[r2SCAN meta-GGA] Ba₂Cr₃As₂O₂(001) slab (space group I4/mmm), Ba-terminated, with CrO₂ beneath: workfunction = 2.51 eV
[r2SCAN meta-GGA] L12 NaPb₃(110) slab, NaPb-terminated, with 2 Pb beneath: workfunction = 3.22 eV